Calculated properties

CsRb14Tl27 [P-62m] / r²SCAN / number of electrons in occupied 5p states per Cs atom: 5.9 / cesium 5p band centre (filled states only, Fermi level at zero): -10.56 eV / number of electrons in occupied 4p states per Rb atom: 6.0 / rubidium 4p band centre (filled states only, Fermi level at zero): -13.23 eV / number of electrons in occupied 6s states per Tl atom: 1.5 / thallium 6s band centre (filled states only, Fermi level at zero): -6.04 eV